polar o-phase (Pca21) HfO₂ (101) film with 8 layers of metal ions and vacuum on both sides, polarization along c, NH₃ adsorbed on both sides, 3 per side per 36 Å² surface cell by r2SCAN+rVV10 (remark: not checked against measurements; it may have no barrier to the lower form; only metastable) -> ECoN in cation layer 7 (numbered from the positive face of the polarization) 6.4, ECoN in cation layer 8 (numbered from the positive face of the polarization) 5.9